Simulation summary

An O atom (bonded to 1 Ga and 2 Zn; 3.08 Å from the defect) at interstitial H (charge +1; as a hydroxyl; nearest metals Zn at 2.4 Å, Ga at 2.5 Å, In at 2.7 Å, In at 2.7 Å and In at 3.0 Å) in amorphous multicomponent oxide with In, Ga and Zn cations in a mole ratio of 5:1:6 was studied in r²SCAN (remark: such values missed their lab check; a learned potential made the glass; includes a lasting rearrangement of the glass), where its quadrupole coupling C_Q of ¹⁷O equals 4.60 MHz and its field-gradient asymmetry η equals 0.25.
An O atom (bonded to 1 In, 1 Ga and 1 Zn; 3.33 Å from the defect) at an O vacancy with one H 2.7 Å away (charge -1; as H on metal; the missing O was bonded to 1 In and 2 Zn; the metals nearest to the vacant site are Zn at 1.2 Å, Zn at 1.8 Å, In at 2.3 Å, Ga at 2.9 Å and Ga at 2.9 Å) in InGaZnO4 with an amorphous structure was studied in HSE06 on r2SCAN geometries (remark: such values missed their lab check; a learned potential made the glass; metals trap two of the electrons, and in HSE06 such forms are almost never as stable as charge +1), where its quadrupole coupling C_Q of ¹⁷O equals 4.93 MHz.
An O atom (bonded to 2 In and 1 Ga at 1.83 to 2.15 Å) in amorphous multicomponent oxide with In, Ga and Zn cations in a mole ratio of 1:3:2 (defect-free, quenched sample 6) was studied in LAK on r2SCAN geometries (remark: such values missed their lab check; a learned potential made the glass), where its quadrupole coupling C_Q of ¹⁷O equals 6.19 MHz.
An O atom (of a hydroxyl; neighbours Ga at 2.02 Å (which has 5 O), Ga at 2.15 Å (5 O), In at 2.32 Å (6 O); H at 0.991 Å; 0.99 Å from the defect) at interstitial H (charge +1; as a hydroxyl; nearest metals Ga at 2.5 Å, Ga at 2.6 Å, In at 2.8 Å, Ga at 2.8 Å and Ga at 2.8 Å) in amorphous InGaO_x (In/Ga = 1/5) was studied in r²SCAN (remark: such values missed their lab check; a learned potential made the glass; includes a lasting rearrangement of the glass; the sign means little, as η is near 1), where its quadrupole coupling C_Q of ¹⁷O equals -4.11 MHz and its field-gradient asymmetry η equals 0.93.
An O atom (bonded to 1 In and 2 Ga; 2.37 Å from the defect) at interstitial H (charge +1; as a hydroxyl; nearest metals Ga at 2.5 Å, Ga at 2.7 Å, Ga at 2.7 Å, In at 2.7 Å and Ga at 3.3 Å) in amorphous In-Ga oxide (In:Ga = 1:2) was studied in HSE06 on r2SCAN geometries (remark: such values missed their lab check; a learned potential made the glass), where its quadrupole coupling C_Q of ¹⁷O equals 5.82 MHz.
An O atom (bonded to 1 In and 2 Zn at 1.90 to 2.09 Å) in amorphous InZnO_x (In/Zn = 1/2) (defect-free, quenched sample 4) was studied in r2SCAN with semicore states (remark: such values missed their lab check; a learned potential made the glass), where its quadrupole coupling C_Q of ¹⁷O equals 4.55 MHz.
Within r²SCAN, an O atom (bonded to 3 In and 1 Zn; 3.60 Å from the defect) at interstitial H (charge -1; as H on metal; nearest metals In at 1.9 Å, In at 2.2 Å, Ga at 2.8 Å, Zn at 2.9 Å and In at 2.9 Å) in amorphous multicomponent oxide with In, Ga and Zn cations in a mole ratio of 3:1:1 (remark: such values missed their lab check; a learned potential made the glass; usually not the lowest form at this charge; the sign means little, as η is near 1) is found to have a quadrupole coupling C_Q of ¹⁷O of 2.60 MHz and a field-gradient asymmetry η of 0.99.
An O atom (bonded to 3 Ga; 3.88 Å from the defect) at an O vacancy (charge +2; the missing O was bonded to 3 Ga; nearest metals Ga at 2.4 Å, Ga at 2.7 Å, Ga at 2.8 Å, Ga at 3.0 Å and Ga at 3.0 Å) in Ga2O3 with an amorphous structure was studied in r²SCAN (remark: such values missed their lab check; a learned potential made the glass), where its quadrupole coupling C_Q of ¹⁷O equals 4.49 MHz and its field-gradient asymmetry η equals 0.13.
Within LAK on r2SCAN geometries, an O atom (bonded to 4 Zn; 2.79 Å from the defect) at an O vacancy holding one H (charge +1; as H on metal; the missing O was bonded to 1 In and 3 Zn; nearest metals Zn at 1.8 Å, In at 2.1 Å, Zn at 2.5 Å, Zn at 2.6 Å and Zn at 2.9 Å) in amorphous In-Zn oxide (In:Zn = 1:3) (remark: such values missed their lab check; a learned potential made the glass) is found to have a quadrupole coupling C_Q of ¹⁷O of 2.71 MHz.
An O atom (bonded to 1 In and 2 Ga; 2.83 Å from the defect) at an O vacancy (charge 0; the missing O was bonded to 1 In and 2 Ga; nearest metals In at 1.3 Å, Ga at 1.6 Å, In at 3.5 Å, Ga at 3.5 Å and Ga at 3.5 Å) in amorphous InGaO_x (In/Ga = 1/1) was studied in HSE06 on r2SCAN geometries (remark: such values missed their lab check; a learned potential made the glass; includes a lasting rearrangement of the glass), where its quadrupole coupling C_Q of ¹⁷O equals 5.81 MHz.
Within r²SCAN, an O atom (bonded to 2 In and 2 Ga; to 1 In and 2 Ga without the defect; 2.63 Å from the defect) at interstitial H (charge -1; as H on metal; nearest metals Ga at 1.6 Å, In at 2.3 Å, Zn at 2.7 Å, In at 2.8 Å and In at 3.3 Å) in amorphous In-Ga-Zn oxide (In:Ga:Zn = 3:2:1) (remark: such values missed their lab check; a learned potential made the glass; usually not the lowest form at this charge) is found to have a quadrupole coupling C_Q of ¹⁷O of -3.47 MHz and a field-gradient asymmetry η of 0.67.
An O atom (bonded to 1 In, 1 Ga and 1 Zn; 1.71 Å from the defect) at an O vacancy holding two H (charge +2; as one H on metal and a hydroxyl; the missing O was bonded to 4 Zn; nearest metals Zn at 1.8 Å, Zn at 2.1 Å, Zn at 2.7 Å, Zn at 2.9 Å and Ga at 3.5 Å) in amorphous In-Ga-Zn oxide (In:Ga:Zn = 1:3:6) was studied in LAK on r2SCAN geometries (remark: such values missed their lab check; a learned potential made the glass), where its quadrupole coupling C_Q of ¹⁷O equals 3.06 MHz.
Within HSE06 on r2SCAN geometries, an O atom (bonded to 2 In and 2 Zn; 2.53 Å from the defect) at interstitial H (charge -1; as H on metal; nearest metals Zn at 1.7 Å, In at 1.9 Å, Zn at 2.5 Å, Ga at 2.9 Å and In at 3.2 Å) in amorphous multicomponent oxide with In, Ga and Zn cations in a mole ratio of 5:1:3 (remark: such values missed their lab check; a learned potential made the glass; usually not the lowest form at this charge) is found to have a quadrupole coupling C_Q of ¹⁷O of 3.99 MHz.
Within r²SCAN, an O atom (bonded to 2 Ga and 1 Zn; to 2 Ga and 2 Zn without the defect; 2.52 Å from the defect) at interstitial H (charge -1; as H on metal; nearest metals Zn at 1.6 Å, Zn at 2.2 Å, Zn at 2.4 Å, Zn at 2.8 Å and Ga at 2.8 Å) in amorphous Ga-Zn oxide (Ga:Zn = 1:1) (remark: such values missed their lab check; a learned potential made the glass; usually not the lowest form at this charge; includes a lasting rearrangement of the glass) is found to have a quadrupole coupling C_Q of ¹⁷O of 5.49 MHz and a field-gradient asymmetry η of 0.55.
An O atom (bonded to 2 In and 1 Ga; 2.85 Å from the defect) at an O vacancy (charge +2; the missing O was bonded to 2 In, 1 Ga and 1 Zn; nearest metals In at 2.3 Å, Zn at 2.3 Å, In at 2.9 Å, Ga at 2.9 Å and Ga at 3.4 Å) in amorphous multicomponent oxide with In, Ga and Zn cations in a mole ratio of 2:3:1 was studied in HSE06 on r2SCAN geometries (remark: such values missed their lab check; a learned potential made the glass), where its quadrupole coupling C_Q of ¹⁷O equals 5.34 MHz.
Within r²SCAN, an O atom (bonded to 3 Ga and 1 Zn; to 2 Ga and 1 Zn without the defect; 2.65 Å from the defect) at an O vacancy (charge 0; the missing O was bonded to 3 Ga; nearest metals Ga at 1.3 Å, Ga at 1.4 Å, Ga at 3.0 Å, Ga at 3.2 Å and Ga at 3.5 Å) in amorphous GaZnO_x (Ga/Zn = 5/1) (remark: such values missed their lab check; a learned potential made the glass; includes a lasting rearrangement of the glass) is found to have a quadrupole coupling C_Q of ¹⁷O of 2.00 MHz and a field-gradient asymmetry η of 0.55.
An O atom (bonded to 2 In, 1 Ga and 1 Zn at 1.95 to 2.30 Å) (the higher in coupling of 2 such) in amorphous multicomponent oxide with In, Ga and Zn cations in a mole ratio of 2:1:1 (defect-free, quenched sample 8) was studied in LAK on r2SCAN geometries (remark: such values missed their lab check; a learned potential made the glass), where its quadrupole coupling C_Q of ¹⁷O equals -1.56 MHz.
An O atom (bonded to 1 Ga and 3 Zn at 1.91 to 2.07 Å) in amorphous multicomponent oxide with In, Ga and Zn cations in a mole ratio of 1:1:2 (defect-free, quenched sample 8) was studied in LAK on r2SCAN geometries (remark: such values missed their lab check; a learned potential made the glass; the sign means little, as η is near 1), where its quadrupole coupling C_Q of ¹⁷O equals -3.08 MHz.
An O atom (bonded to 4 In; 2.39 Å from the defect) at interstitial H (charge -1; as H on metal; nearest metals In at 2.0 Å, In at 2.1 Å, In at 2.1 Å, In at 2.4 Å and In at 4.0 Å) in amorphous InGaO_x (In/Ga = 3/1) was studied in LAK on r2SCAN geometries (remark: such values missed their lab check; a learned potential made the glass; usually not the lowest form at this charge), where its quadrupole coupling C_Q of ¹⁷O equals -1.69 MHz.
Within r2SCAN with semicore states, an O atom (bonded to 1 In, 1 Ga and 2 Zn at 1.91 to 2.21 Å) in amorphous multicomponent oxide with In, Ga and Zn cations in a mole ratio of 2:1:3 (defect-free, quenched sample 3) (remark: such values missed their lab check; a learned potential made the glass) is found to have a quadrupole coupling C_Q of ¹⁷O of 5.03 MHz.
An O atom (bonded to 1 In, 1 Ga and 1 Zn; 3.16 Å from the defect) at an O vacancy holding one H (charge -1; as H on metal; the missing O was bonded to 2 In, 1 Ga and 1 Zn; nearest metals In at 1.7 Å, Ga at 1.8 Å, Zn at 2.3 Å, In at 2.5 Å and Zn at 3.8 Å) in amorphous multicomponent oxide with In, Ga and Zn cations in a mole ratio of 4:1:1 was studied in r²SCAN (remark: such values missed their lab check; a learned potential made the glass; metals trap two of the electrons, and in HSE06 such forms are almost never as stable as charge +1), where its quadrupole coupling C_Q of ¹⁷O equals 5.69 MHz and its field-gradient asymmetry η equals 0.17.
Within LAK on r2SCAN geometries, an O atom (bonded to 2 In and 2 Zn; 2.87 Å from the defect) at an O vacancy holding one H (charge -1; as H on metal; the missing O was bonded to 3 In; nearest metals In at 1.9 Å, In at 2.2 Å, In at 2.2 Å, Zn at 3.5 Å and Zn at 3.5 Å) in amorphous In-Ga-Zn oxide (In:Ga:Zn = 3:1:2) (remark: such values missed their lab check; a learned potential made the glass; it may ionize in a larger cell; metals trap two of the electrons, and in HSE06 such forms are almost never as stable as charge +1; includes a lasting rearrangement of the glass) is found to have a quadrupole coupling C_Q of ¹⁷O of 1.54 MHz.
An O atom (bonded to 3 In and 1 Zn at 1.98 to 2.25 Å) in amorphous InZnO_x (In/Zn = 5/1) (defect-free, quenched sample 7) was studied in r2SCAN with semicore states (remark: such values missed their lab check; a learned potential made the glass), where its quadrupole coupling C_Q of ¹⁷O equals 1.78 MHz.
An O atom (neighbours In at 2.04 Å (which has 6 O), In at 2.12 Å (6 O), In at 2.13 Å (6 O); 3.47 Å from the defect) at an O vacancy holding one H (charge +1; as H on metal; the missing O was bonded to 4 In; nearest metals In at 2.0 Å, In at 2.5 Å, In at 2.6 Å, In at 3.4 Å and In at 4.2 Å) in amorphous In-Ga-Zn oxide (In:Ga:Zn = 10:1:1) was studied in LAK on r2SCAN geometries (remark: such values missed their lab check; a learned potential made the glass), where its quadrupole coupling C_Q of ¹⁷O equals 5.46 MHz and its field-gradient asymmetry η equals 0.39.
Within LAK on r2SCAN geometries, an O atom (bonded to 2 Ga and 2 Zn; 2.62 Å from the defect) at an O vacancy (charge +2; the missing O was bonded to 3 Ga and 1 Zn; nearest metals Ga at 2.4 Å, Ga at 2.4 Å, Ga at 2.5 Å, Zn at 2.7 Å and Zn at 3.0 Å) in amorphous GaZnO_x (Ga/Zn = 2/1) (remark: such values missed their lab check; a learned potential made the glass; includes a lasting rearrangement of the glass) is found to have a quadrupole coupling C_Q of ¹⁷O of 4.53 MHz.
Within LAK on r2SCAN geometries, an O atom (bonded to 3 In and 1 Ga; 2.78 Å from the defect) at interstitial H (charge -1; as a hydroxyl; nearest metals In at 2.6 Å, In at 2.6 Å, In at 2.6 Å, Ga at 2.8 Å and In at 2.9 Å) in amorphous InGaO_x (In/Ga = 2/1) (remark: such values missed their lab check; a learned potential made the glass; it may ionize in a larger cell; metals trap two of the electrons, and in HSE06 such forms are almost never as stable as charge +1) is found to have a quadrupole coupling C_Q of ¹⁷O of 1.67 MHz.
An O atom (bonded to 4 In; 2.81 Å from the defect) at interstitial H (charge -1; as a hydroxyl; nearest metals Zn at 2.4 Å, In at 2.6 Å, In at 2.7 Å, Zn at 2.8 Å and In at 2.9 Å) in amorphous InZnO_x (In/Zn = 2/1) was studied in HSE06 on r2SCAN geometries (remark: such values missed their lab check; a learned potential made the glass; it may ionize in a larger cell; metals trap two of the electrons, and in HSE06 such forms are almost never as stable as charge +1; includes a lasting rearrangement of the glass), where its quadrupole coupling C_Q of ¹⁷O equals -0.81 MHz.
An O atom (bonded to 2 In, 1 Ga and 1 Zn at 1.85 to 2.15 Å) in amorphous In-Ga-Zn oxide (In:Ga:Zn = 1:4:1) (defect-free, quenched sample 3) was studied in LAK on r2SCAN geometries (remark: such values missed their lab check; a learned potential made the glass), where its quadrupole coupling C_Q of ¹⁷O equals -1.62 MHz.
An O atom (bonded to 2 Ga and 1 Zn; 3.00 Å from the defect) at an O vacancy with one H 2.3 Å away (charge -1; as H on metal; the missing O was bonded to 2 Ga and 1 Zn; the metals nearest to the vacant site are Ga at 1.6 Å, Ga at 1.8 Å, Zn at 2.5 Å, Zn at 2.9 Å and Zn at 3.3 Å) in amorphous GaZnO_x (Ga/Zn = 1/5) was studied in r²SCAN (remark: such values missed their lab check; a learned potential made the glass; metals trap two of the electrons, and in HSE06 such forms are almost never as stable as charge +1), where its quadrupole coupling C_Q of ¹⁷O equals -3.56 MHz and its field-gradient asymmetry η equals 0.48.
Within LAK on r2SCAN geometries, an O atom (bonded to 2 In, 1 Ga and 1 Zn at 1.85 to 2.33 Å) in amorphous multicomponent oxide with In, Ga and Zn cations in a mole ratio of 1:2:1 (defect-free, quenched sample 8) (remark: such values missed their lab check; a learned potential made the glass; the sign means little, as η is near 1) is found to have a quadrupole coupling C_Q of ¹⁷O of -1.93 MHz.
An O atom (bonded to 2 Ga and 1 Zn; 3.27 Å from the defect) at interstitial H (charge +1; as a hydroxyl; nearest metals In at 2.6 Å, Zn at 2.7 Å, In at 2.7 Å, Ga at 2.7 Å and In at 3.0 Å) in amorphous multicomponent oxide with In, Ga and Zn cations in a mole ratio of 2:1:2 was studied in LAK on r2SCAN geometries (remark: such values missed their lab check; a learned potential made the glass), where its quadrupole coupling C_Q of ¹⁷O equals 5.12 MHz.
Within LAK on r2SCAN geometries, an O atom (bonded to 2 In and 2 Zn; 1.67 Å from the defect) at interstitial H (charge +1; as a hydroxyl; nearest metals Zn at 2.4 Å, Zn at 2.4 Å, Zn at 2.4 Å, Zn at 2.6 Å and In at 2.7 Å) in amorphous In-Ga-Zn oxide (In:Ga:Zn = 1:1:4) (remark: such values missed their lab check; a learned potential made the glass; includes a lasting rearrangement of the glass) is found to have a quadrupole coupling C_Q of ¹⁷O of -1.70 MHz.